First-principles data

r2SCAN+rVV10 gives Pt2 Sn2 Te10 Ti1 in P3m1, #156 a ρ_calc of 7.561 g/cc, a mean nearest-neighbour (NN) spacing of 2.817 Å, a length of lattice vector a of 4.048 Å, a unit cell dimension c of 30.20 Å and an average distance from the Te site to its 3 nearest neighbors of 2.820 Å. r2SCAN predicts that As2 Ga4 N1 P1 in Pmm2, #25 has a ρ_calc of 5.216 g/cc and a mean nearest-neighbour (NN) spacing of 2.275 Å.